Calculated properties

- amorphous SiO2 with 4.1 OH per nm², tetrakis(dimethylamido)hafnium adsorbed on a full inhibitor layer of trimethoxy(phenyl)silane (bound by SiPh(OMe)3 + H* → SiC8H11O2* + CH4O; 2.1 per nm²), less one molecule per cell,, 1.45 nm² cell: optB88-vdW//r²SCAN+rVV10 (remark: not checked against measurements; one patch of a glass that a learned potential made; the reference layer relaxed to a lower form; the slab has a lower form) molecular adsorption energy (negative if bound) -1.36 eV
- TiN(111) capped by 1 ML O in the next-layer N positions, with one in three O bearing H, dichlorobis(cyclopentadienyl)hafnium adsorbed, 0.93 nm² cell: r²SCAN+rVV10 (remark: not checked against measurements) molecular adsorption energy (negative if bound) -1.08 eV
- bare Ru(0001), isopropoxodimethylaluminium adsorbed on a full inhibitor layer of butanethiol (bound by BuSH → C4H9S* + ½ H2; 5.7 per nm²), less one molecule per cell,, 1.57 nm² cell: optB88-vdW//r²SCAN+rVV10 (remark: not checked against measurements) molecular adsorption energy (negative if bound) -0.77 eV
- β-Si3N4(0001) with 6.0 OH and 6.0 NH per nm², carrying the product of O-H* + MoO2(acac)2 → O-MoO2(acac)* + Hacac, H2 adsorbed, 1.50 nm² cell: r²SCAN+rVV10 (remark: not checked against measurements; the slab has a lower form) molecular adsorption energy (negative if bound) -0.05 eV
- amorphous Al2O3 with 7.2 OH per nm², phenol adsorbed, 1.11 nm² cell: r²SCAN+rVV10 (remark: not checked against measurements; includes a surface proton's move; one patch of a glass that a learned potential made; the slab has a lower form) molecular adsorption energy (negative if bound) -1.33 eV
- clean W(110), bis(cyclopentadienyl)dihydridomolybdenum adsorbed on a full inhibitor layer of butanethiol (bound by BuSH → C4H9* + S* + ½ H2; 2.7 per nm²), less one molecule per cell,, 1.48 nm² cell: optB88-vdW//r²SCAN+rVV10 (remark: not checked against measurements) molecular adsorption energy (negative if bound) -2.54 eV
- clean Cu(111), tricarbonyl(trimethylenemethane)ruthenium adsorbed on a full inhibitor layer of diethyl sulfide (bound by Et2S → C4H9S* + ½ H2; 2.7 per nm²), 1.48 nm² cell: r²SCAN+rVV10 (remark: not checked against measurements) molecular adsorption energy (negative if bound) -0.40 eV